Calculated properties

Crystal, Symmetry, Method, Volume [Å³/atom]
monoclinic Sr3Ce4O9, "C2/m, #12", DFT (r2SCAN), 16.9
trigonal YGa3Te6, "P-31c, #163", r2SCAN+rVV10, 40.0